DFT results

When Ba₂GaNbO₆ (barium gallium niobium oxide) in Pmm2, No. 25 is calculated with HSE, the calculated band gap is 2.36 eV. We ran GGA-PBEsol on the Ni-Al compound NiAl₂ in P3̄m1, No. 164 (remark: doubtful: differences from other cells or methods may come from unequal k-meshes, smearings or other settings) and found that its softest optical mode frequency at q = 0 (negative if unstable) is 170.6 cm^-1. When double perovskite Pb₂MgTeO₆ in Fm3̄m, No. 225 ((001)-plane biaxial strain: +1.5%, cell clamped out of plane) is calculated with B3LYP (remark: doubtful: the step to a band edge, which was taken from another method's bands, may not hold here), the calculated minimum direct band gap is 4.484 eV. When Hf₃VN₄ (hafnium vanadium nitride) in Pm3̄m, No. 221 (in the unit cell of Hf₃TiN₄) is calculated with GGA-PBEsol, the bulk modulus is 271 GPa. We ran r²SCAN on ordered Zr₀.₈Hf₀.₂O₂ in Immm, No. 71 and found that its E_form is -3.70 eV/atom. When YIn2GaO6 in R3 is calculated with SevenNet-0 (machine-learned potential), the elastic tensor component C44 is 52.82 GPa, the ν (Hill average) is 0.336, the polycrystalline longitudinal sound velocity is 5.879 km/s, the transverse elastic wave velocity in the polycrystal is 2.924 km/s and the Debye temperature from elastic constants is 417.8 K. When zinc-blende Si₀.₅Ge₀.₅ ((110) in-plane biaxial strain of +1.2%) is calculated with DFT-LDA, the softest optical mode frequency at q = 0 (negative if unstable) is 405.3 cm^-1. When Ag₃As (silver arsenide) in Pmm2, No. 25 ((001) in-plane biaxial strain of -1%) is calculated with optB86b-vdW, the volume is 17.6 A^3/atom.